First-principles data

Compound & Symmetry & Method & Result \\
\hline
Mn$_2$Nb Laves phase & - & PBE+D3 & spin magnetic moment of Nb 0.01 Bohr magnetons; spin magnetic moment of Mn 0.73 Bohr magnetons \\
C15 NbCr2 & Fd-3m & r²SCAN+rVV10 & spin magnetic moment of Nb 0.00 Bohr magnetons; spin magnetic moment of Cr 0.00 Bohr magnetons \\
cubic Laves phase Co$_2$Nb & - & vdW-DF2 & spin magnetic moment of Nb 0.02 Bohr magnetons; spin magnetic moment of Co 0.20 Bohr magnetons \\
AuNb$_3$ & Pm-3n & r²SCAN+D3 & spin magnetic moment of Nb 0.11 Bohr magnetons \\
C14 Laves phase NbFe2 & P63/mmc & PBE0 & spin magnetic moment of Nb 0.70 Bohr magnetons; spin magnetic moment of Fe 3.09 Bohr magnetons \\
niobium iron antimonide (NbFeSb) & F-43m & vdW-DF-cx & spin magnetic moment of Nb 0.00 Bohr magnetons; spin magnetic moment of Fe 0.00 Bohr magnetons \\